{"compound": "CuSnO₂", "space_group": "P4mm", "method": "LDA", "density of states within about 0.2 eV of the Fermi level [states/eV per atom]": 0.444, "mean Fermi velocity [10⁵ m/s]": 3.446}
{"compound": "La3Si2", "space_group": "P4/mbm", "system": "-1.6% biaxial strain in the (001) plane", "method": "r²SCAN", "strain normal to the (001) plane [%]": 1.162}
{"compound": "HfTaN2", "space_group": "P-6m2", "method": "PBEsol", "volume [Å³/atom]": 11.1}
{"compound": "AlB2-type NbB₂", "space_group": "P6/mmm", "system": "-1.2% isotropic strain within the (0001) plane", "method": "PBEsol", "lowest optical phonon at the zone centre (negative if imaginary) [cm⁻¹]": 437.1}